Calculated properties

With PBEsol, we obtain for NaLiBi2Hf4O12 (space group Pm) an enthalpy of formation of -2.79 eV per atom.